monolayer antimonene on TaN(100) by r2SCAN+rVV10 with HSE06 band edges (remark: the sheet didn't stay whole; this method failed a lab check: a barrier's change between two contacts, against spectra) -> E_c − E_F at the interface 0.825 eV, E_F − E_v at the interface 0.644 eV
fcc Ag(110) on monoclinic TiS3(001) by r2SCAN+rVV10 -> closest atomic contact across the interface 2.57 angstrom, dipole potential step across the interface -0.76 eV
P4mm PbTiO3(100) on P21/c As2S3(010) by r2SCAN+rVV10 -> work of separation per unit area 0.54 J m⁻², closest atomic contact across the interface 2.63 angstrom, dipole potential step across the interface 0.43 eV
AlxGa1−xP (x = 0.8125)/AlAs1−xPx (x = 0.8125), (001) orientation, at the in-plane lattice constant of GaP by HSE06 with spin–orbit coupling -> CBO (AlAs0.1875P0.8125 relative to Al0.8125Ga0.1875P) -0.118 eV, VBO (Al0.8125Ga0.1875P relative to AlAs0.1875P0.8125) -0.061 eV, calculated band gap E_g of Al0.8125Ga0.1875P 2.208 eV, calculated band gap E_g of AlAs0.1875P0.8125 2.029 eV